Simulation summary

HSE06 predicts that V3Al (space group Pm-3n) (+0.75% uniaxial strain along [110]) has a D(E) averaged from about 0.2 eV below to about 0.2 eV above EF of 0.516 states/eV per atom, a spin polarization P close to the Fermi level of -57.06 % and a maximum site-projected spin moment of 1.030 Bohr magnetons. LDA (VWN) gives Ti3S2Se4 (space group P3m1) (+1% biaxial strain in the (0001) plane) a D(E) averaged from about 0.2 eV below to about 0.2 eV above EF of 0.296 states/eV per atom. WC predicts that IrPt₃ (space group P4/mmm) (remark: doubtful) has a D(E) averaged from about 0.2 eV below to about 0.2 eV above EF of 1.540 states/eV per atom. vdW-DF2 gives indium antimony telluride (space group Immm) (under an applied pressure of 1.5 GPa) a D(E) averaged from about 0.2 eV below to about 0.2 eV above EF of 0.376 states/eV per atom. rMS-RPBEl gives TaNbW₂ (space group Fm3̄m) a D(E) averaged from about 0.2 eV below to about 0.2 eV above EF of 0.670 states/eV per atom and a mean carrier speed at the Fermi energy of 7.243 10⁵ m/s. TM predicts that RuPtAgAl (space group F-43m) has a D(E) averaged from about 0.2 eV below to about 0.2 eV above EF of 0.928 states/eV per atom and a mean carrier speed at the Fermi energy of 3.416 10⁵ m/s. AM05+SOC gives Ba₂RuRhSn₂ (space group P4̄m2) (in the unit cell of Ba₂RuRhGe₂) a D(E) averaged from about 0.2 eV below to about 0.2 eV above EF of 0.853 states/eV per atom. r2SCAN predicts that RuCo2Ni2 (space group R-3m) (+0.8% biaxial strain in the (0001) plane) has a D(E) averaged from about 0.2 eV below to about 0.2 eV above EF of 1.073 states/eV per atom, a spin polarization P close to the Fermi level of -36.40 %, a maximum site-projected spin moment of 1.962 Bohr magnetons, an energy difference ΔE with respect to the unstrained lattice of 2.331 meV per atom and an average of the two in-plane principal stresses (tension taken as positive) of 3.912 GPa.